Calculated properties

interstitially B-doped Σ9 (221)[1-10] STGB in RuAl (structure type CsCl), 1.25 solute atoms per nm²; PBEsol (remark: not checked against measurements); E_seg at the most stable site vs. the same site type in bulk RuAl (negative if bound) -1.75 eV